DFT results

Compound  Space group  Case  Method  Result
triclinic tungsten trioxide  -  Liᵢ, growth conditions giving the lowest defect formation energy  r2SCAN with HSE06 band edges  defect formation enthalpy with the Fermi energy at midgap -1.16 eV
Nb3SICl6  P3m1  -  r2SCAN+rVV10  hull distance 12 meV atom⁻¹; energy of cohesion 4.50 eV/atom; ρ_calc 4.16 g cm⁻³; SOC-corrected formation energy -1.520 eV/atom
CaRu0.5Rh0.5O3  Pnma  random alloy  DFT (r2SCAN)  V/N 11.3 Å^3/atom
bismuth orthoborate  P2₁/c, monoclinic  Si_B  r2SCAN with HSE06 band edges  number of unpaired electrons per defect of charge +1 0.00; number of unpaired electrons per defect of charge 0 1; number of unpaired electrons per defect of charge -1 0.00